Calculated properties

* Ti5Si3O (P63/mcm): r2SCAN distance between the nearest titanium and oxygen atoms 2.17 Å, Ti–Ti nearest-neighbor distance 2.56 Å, distance between the nearest titanium and silicon atoms 2.58 Å
* cubic Fe-Pt compound Fe2Pt (Fd-3m): r2SCAN Fe–Fe nearest-neighbor distance 2.40 Å, distance between the nearest iron and platinum atoms 2.81 Å
* monoclinic Au-In-Sn compound Au3In2Sn (P21/m): r2SCAN distance between the nearest gold and indium atoms 2.81 Å, distance between the nearest gold and tin atoms 2.82 Å
* monoclinic lithium cerium uranium selenide Li3CeU2Se6 (C2/m): r2SCAN distance between the nearest lithium and selenium atoms 2.85 Å, distance between the nearest uranium and selenium atoms 2.94 Å, distance between the nearest cerium and selenium atoms 2.98 Å
* tetragonal titanium nickel germanide TiNi15Ge4 (P4/mmm): r2SCAN Ni–Ni nearest-neighbor distance 2.49 Å, distance between the nearest nickel and germanium atoms 2.50 Å, distance between the nearest titanium and nickel atoms 2.51 Å
* rhombohedral Ba-La-Rh compound BaLa2Rh (R-3m): r2SCAN distance between the nearest lanthanum and rhodium atoms 2.88 Å, Ba–Ba nearest-neighbor distance 4.25 Å
* tetragonal La-Pt-Sn compound LaPt3Sn (P4mm): r2SCAN distance between the nearest platinum and tin atoms 2.58 Å, distance between the nearest lanthanum and platinum atoms 2.98 Å
* orthorhombic Ce-Al compound CeAl (Cmcm): r2SCAN Al–Al nearest-neighbor distance 2.74 Å, distance between the nearest cerium and aluminum atoms 3.17 Å
* VPd2Cu (I4/mmm): r2SCAN distance between the nearest palladium and copper atoms 2.68 Å, distance between the nearest vanadium and palladium atoms 2.68 Å
* K2In2B2P4O16(OH)2 (P-1): r2SCAN distance between the nearest hydrogen and oxygen atoms 0.97 Å, distance between the nearest boron and oxygen atoms 1.45 Å, distance between the nearest phosphorus and oxygen atoms 1.51 Å, distance between the nearest indium and oxygen atoms 2.12 Å, distance between the nearest potassium and oxygen atoms 2.78 Å
* Zr4PdGa (P4/mcc): r2SCAN Ga–Ga nearest-neighbor distance 2.70 Å, Pd–Pd nearest-neighbor distance 2.70 Å, distance between the nearest zirconium and gallium atoms 2.87 Å
* orthorhombic cobalt digermanide (Cmce): r2SCAN distance between the nearest cobalt and germanium atoms 2.44 Å
* monoclinic strontium zinc fluoride SrZn2F6 (C2/m): r2SCAN distance between the nearest zinc and fluorine atoms 1.96 Å, distance between the nearest strontium and fluorine atoms 2.42 Å
* monoclinic rubidium thallium gallium fluoride RbTl2GaF6 (P21/c): r2SCAN distance between the nearest gallium and fluorine atoms 1.90 Å, distance between the nearest thallium and fluorine atoms 2.69 Å, distance between the nearest rubidium and fluorine atoms 2.73 Å
* monoclinic lithium neptunium bromide LiNpBr5 (C2/c): r2SCAN+rVV10 distance between the nearest lithium and bromine atoms 2.52 Å, distance between the nearest neptunium and bromine atoms 2.72 Å
* tetragonal Ba-La-Mg-Ru compound BaLaMg2Ru (P4/mmm): r2SCAN distance between the nearest lanthanum and ruthenium atoms 2.55 Å, distance between the nearest magnesium and ruthenium atoms 2.72 Å, distance between the nearest barium and magnesium atoms 3.73 Å
* orthorhombic barium lanthanum iron oxide BaLaFeO4 (Pnma): r2SCAN+U distance between the nearest iron and oxygen atoms 1.88 Å, distance between the nearest lanthanum and oxygen atoms 2.42 Å, distance between the nearest barium and oxygen atoms 2.72 Å
* Cs3La(AsO4)2 (P-3m1): r2SCAN distance between the nearest arsenic and oxygen atoms 1.66 Å, distance between the nearest lanthanum and oxygen atoms 2.40 Å, distance between the nearest cesium and oxygen atoms 2.86 Å
* Hf4Fe2Bi5 (P2/m): r2SCAN+rVV10 Fe–Fe nearest-neighbor distance 2.47 Å, distance between the nearest hafnium and iron atoms 2.56 Å, distance between the nearest iron and bismuth atoms 2.88 Å, distance between the nearest hafnium and bismuth atoms 3.04 Å
* tetragonal zinc zirconium nitride ZnZr8N4 (I4/m): r2SCAN distance between the nearest zirconium and nitrogen atoms 2.23 Å, distance between the nearest zinc and zirconium atoms 3.11 Å
* monoclinic tantalum nickel arsenide Ta2NiAs (P21/m): r2SCAN distance between the nearest nickel and arsenic atoms 2.28 Å, distance between the nearest tantalum and nickel atoms 2.58 Å
* rhombohedral barium strontium platinum silicide BaSrPtSi (R3m): r2SCAN+rVV10 distance between the nearest platinum and silicon atoms 2.47 Å, distance between the nearest strontium and silicon atoms 3.21 Å, distance between the nearest barium and platinum atoms 3.33 Å
* tetragonal lithium thallium palladium fluoride LiTlPdF6 (P42nm): r2SCAN distance between the nearest lithium and fluorine atoms 2.05 Å, distance between the nearest palladium and fluorine atoms 2.16 Å, distance between the nearest thallium and fluorine atoms 2.17 Å
* Rb(NH3)2Cl (Ibam): r2SCAN+rVV10 distance between the nearest nitrogen and hydrogen atoms 1.02 Å, distance between the nearest hydrogen and chlorine atoms 2.43 Å, distance between the nearest rubidium and nitrogen atoms 3.15 Å
* monoclinic strontium bismuth palladium oxide Sr2BiPdO6 (P21/c): r2SCAN distance between the nearest palladium and oxygen atoms 2.04 Å, distance between the nearest bismuth and oxygen atoms 2.15 Å, distance between the nearest strontium and oxygen atoms 2.52 Å
* monoclinic Pd-Au compound PdAu (C2/m): r2SCAN distance between the nearest palladium and gold atoms 2.81 Å
* tetragonal Y-Ir-Al compound YIrAl5 (P4/mmm): r2SCAN distance between the nearest iridium and aluminum atoms 2.52 Å, Al–Al nearest-neighbor distance 2.68 Å, distance between the nearest yttrium and aluminum atoms 3.01 Å
* orthorhombic Y-Co-Rh compound YCoRh (Imma): r2SCAN Co–Co nearest-neighbor distance 2.47 Å, distance between the nearest cobalt and rhodium atoms 2.61 Å, distance between the nearest yttrium and cobalt atoms 2.94 Å
* orthorhombic K2H(BH4) (Imm2): r2SCAN distance between the nearest boron and hydrogen atoms 1.22 Å, distance between the nearest potassium and hydrogen atoms 2.64 Å, H–H nearest-neighbor distance 3.03 Å
* Sc2WSi2 (P4/mbm): r2SCAN Si–Si nearest-neighbor distance 2.43 Å, distance between the nearest tungsten and silicon atoms 2.62 Å, distance between the nearest scandium and silicon atoms 2.65 Å
* orthorhombic AgInPoSe (I212121): r2SCAN+rVV10 distance between the nearest silver and selenium atoms 2.62 Å, distance between the nearest indium and selenium atoms 2.64 Å, distance between the nearest indium and polonium atoms 2.86 Å
* monoclinic sodium lutetium palladium oxide NaLuPdO3 (C2/m): r2SCAN distance between the nearest palladium and oxygen atoms 1.94 Å, distance between the nearest lutetium and oxygen atoms 2.16 Å, distance between the nearest sodium and oxygen atoms 2.29 Å